Computed values

Compound, Symmetry, Functional, Remark, Result
cubic CaLuPd₂, Fm3̄m, r2SCAN meta-GGA, -, resistivity at 300 K of a square wire 8 nm wide in r2SCAN 14.1 μΩ cm
tetragonal KNa₂Zn₂Sb₄, P4/nmm, r2SCAN meta-GGA, -, ratio of the second-greatest to the greatest of the three principal plasma energies 1
tetragonal Ti₄CuH₅, I4̄m2, r2SCAN meta-GGA, -, computed band gap 0.00 eV
cubic NbCuBe₄, F4̄3m, r2SCAN meta-GGA, -, energy of formation 0.03 eV per atom
MgPtBi, F-43m, r2SCAN meta-GGA, -, net moment 0.00 μB per atom
tetragonal GaGeSbTe₄, I4̄, r²SCAN+rVV10, -, net moment 0.00 μB per atom
trigonal KTiIO₆, P312, r²SCAN+rVV10, without LO-TO splitting, top optical phonon 702 cm⁻¹
Ca2CrN3, P-1, DD-r²SCANH, -, computed band gap 2.16 eV